* Cd2 Hg1 Mg1 S4 [I-42m, no. 121], +1.6% uniaxial strain parallel to [100]: LDA computed band gap 0.9 eV